Calculations on ScTiCu4In2 in P4/mmm with DFT-r2SCAN yield an a-axis plasma energy of 4.0 eV and a c-axis plasma frequency of 4.2 eV.